With HSE06, we obtain for MnSb2 [Pnnm] (remark: doubtful: it relaxed to a cell whose proportions differ from the given one's by over 8%) a computed band gap Eg of 0.00 eV.
With PET-OMat-S (machine-learned potential), we obtain for Be2CdZn3Te6 [P3m1] a C44 of 16.60 GPa, a νH of 0.298, a longitudinal wave velocity of the polycrystalline aggregate of 3.651 km/s, a polycrystalline shear wave velocity of 1.958 km/s and a Debye temperature (elastic) of 213.6 K.
With r2SCAN+SOC, we obtain for Ti3Sn2S5Se5 [P3m1] (at p = 8 GPa) an electronic DOS in a window of about ±0.4 eV centered on the Fermi energy of 0.225 states/eV per atom.
With MS-B86bl, we obtain for BaCa3ZnAg [Imm2] an electronic DOS in a window of about ±0.4 eV centered on the Fermi energy of 0.854 states/eV per atom.
Calculations on LaGa2AlSb4 [C2/m] (on the lattice of InGa2AlSb4) with MACE-MPA-0 (machine-learned potential) yield a lowest optical-branch frequency at the BZ center (negative for an imaginary mode) of 34.31 cm⁻¹.
Calculations on Ba2TiSnO6 [Fm-3m] with MACE-MPA-0 (machine-learned potential) yield a V/N of 13.8 Å^3/atom.
Calculations on In2Si2S3O3 [P1] (uniaxially strained by +2% along [001]) with PET-MAD-S 1.6 (machine-learned potential) yield a V/N of 17.3 Å^3/atom.
Calculations on Ta2NbNi [P4/mmm] with PBEsol yield an electronic DOS in a window of about ±0.2 eV centered on the Fermi energy of 1.010 states/eV per atom, an average electron speed at the Fermi level of 3.598 10⁵ m/s, a Voigt–Reuss–Hill shear modulus of 54.12 GPa, a Young's modulus (Voigt–Reuss–Hill average) of 149.3 GPa, a C11 of 269.7 GPa and a C12 of 212.1 GPa.
With MACE-MPA-0 (machine-learned potential), we obtain for Ba4Zn2Sb3P [Cm] a lowest optical-branch frequency at the BZ center (negative for an imaginary mode) of 45.06 cm⁻¹.
With rMS-RPBEl, we obtain for NiAu [P4/nmm] an electronic DOS in a window of about ±0.2 eV centered on the Fermi energy of 0.696 states/eV per atom, an average electron speed at the Fermi level of 3.514 10⁵ m/s, a spin polarisation near the Fermi level of -58.61 % and a highest spin magnetic moment among all atomic sites of 0.701 μB.
With PBEsol, we obtain for CaMgSe2 [R3m] a lowest optical-branch frequency at the BZ center (negative for an imaginary mode) of 103.4 cm⁻¹, a κl,avg (300 K) of 4.248 W/m·K, a κL perpendicular to c at 300 K of 4.120 W/m·K, a phonon thermal conductivity along the c-axis at 300 K of 4.505 W/m·K and a mean phonon thermal conductivity κph at 300 K, excluding phonon-isotope scattering of 4.365 W/m·K.
With PBEsol, we obtain for MoAlSi [Fdd2] (remark: without LO-TO splitting) a highest Γ-point phonon frequency of 445 cm⁻¹.
Calculations on Cd3Mg2SeTe4 [I-4m2] with PBEsol (remark: without LO-TO splitting) yield a highest Γ-point phonon frequency of 268 cm⁻¹.
Calculations on Ti2ZrNi [P4/mmm] with HSE06 yield a ΔHf of -0.10 eV per atom.
Calculations on PdGaAl [F-43m] with SevenNet-0 (machine-learned potential) yield a lowest optical-branch frequency at the BZ center (negative for an imaginary mode) of 158.8 cm⁻¹.
Calculations on Ba2SH2 [P-3m1] (at p = 3 GPa) with r2SCAN yield a V/N of 24.1 Å^3/atom.